When a sheet of TiSnTeSSe2 (+2% biaxial strain in its plane) is calculated with DFT-HSE06 (remark: doubtful: the step to a band edge, which was taken from another method's bands, may not hold here), the electron affinity is 5.71 eV.
When a freestanding sheet of InScSTe2 (in-plane εxx = εyy = -1%) is calculated with DFT-HSE06 (remark: doubtful), the electron affinity is 4.42 eV.
When a freestanding sheet of NaGaI4 (same cell size and shape as NaAlI4) is calculated with DFT-PBE, the electron affinity is 5.11 eV.
We ran PW91 on a sheet of CoCl2 and found that its electron affinity is 6.07 eV.
We ran r2SCAN+rVV10 on a freestanding sheet of Pb3Ge5S3Se5 (same cell size and shape as Sn3Ge5S3Se5) (remark: doubtful) and found that its electron affinity is 4.29 eV.
We ran DFT (LDA) on a freestanding sheet of GeBi2Te4 (remark: doubtful) and found that its electron affinity is 4.43 eV.
We ran HSE06@PBE on a freestanding sheet of HfPt2SSe5 (uniaxial Δa/a0 = -1%, with a the shortest lattice vector) (remark: doubtful) and found that its electron affinity is 4.56 eV.
When a freestanding sheet of ordered W0.5Mo0.5Te2 is calculated with DFT-PBEsol, the electron affinity is 3.67 eV.
When a freestanding sheet of Sb2Se2Te (in-plane εxx = εyy = -0.8%) is calculated with DFT (LDA) (remark: doubtful), the electron affinity is 4.81 eV.
We ran WC on a freestanding sheet of Hf3S4Se2 (in-plane εxx = εyy = +0.75%) (remark: doubtful) and found that its electron affinity is 4.94 eV.
We ran AM05 on a freestanding sheet of WMo2Re2S10 (in-plane εxx = εyy = +3.6%) and found that its electron affinity is 4.51 eV.
When a freestanding sheet of cadmium iodide (CdI2) (in-plane εxx = εyy = -0.8%) is calculated with MS2, the electron affinity is 3.67 eV.
When a freestanding sheet of boron phosphide (BP) is calculated with r2SCAN+D3(BJ), the electron affinity is 4.15 eV.
When a freestanding sheet of ordered BiSbSe0.5Te2.5 (uniaxial Δa/a0 = +3%, with a the shortest lattice vector) is calculated with HSE06+D3(BJ), the electron affinity is 4.58 eV.
We ran WC on a freestanding sheet of Sb2SeTe2 (remark: doubtful) and found that its electron affinity is 4.28 eV.
We ran DFT-PBE on a freestanding sheet of KBiCl4 and found that its electron affinity is 4.67 eV.
When a freestanding sheet of ordered GeSe0.5Te0.5 is calculated with HSE06@PBE, the electron affinity is 3.36 eV.
We ran DFT-r2SCAN on a freestanding sheet of ordered Hf0.5Ti0.5Se2 and found that its electron affinity is 5.36 eV.
We ran HSE06@PBE on a freestanding sheet of BiInSTe2 (remark: doubtful) and found that its electron affinity is 4.77 eV.
When a freestanding sheet of NbWReS6 (in-plane εxx = εyy = +1.2%) is calculated with DFT-PBE, the electron affinity is 4.59 eV.
We ran DFT-r2SCAN on a freestanding sheet of gallium selenide (GaSe) and found that its electron affinity is 3.59 eV.
We ran DFT-r2SCAN on a freestanding sheet of aluminum chloride (AlCl3) and found that its electron affinity is 2.00 eV.
When a freestanding sheet of platinum disulfide (PtS2) (in-plane εxx = εyy = +1%) is calculated with DFT-PBE, the electron affinity is 4.63 eV.
We ran DFT (LDA) on a sheet of HfSSe and found that its electron affinity is 5.29 eV.